[HSEsol] BaCoSiO4 in P6_3: cell volume per atom = 14.5 Å³/atom
[r2SCAN+rVV10] ordered In0.5Al0.5N in P3m1: cell volume per atom = 12.8 Å³/atom
[r²SCAN] NaCl-type PaP: cell volume per atom = 22.1 Å³/atom
[r²SCAN] CaGe4O9 in P321: cell volume per atom = 12.2 Å³/atom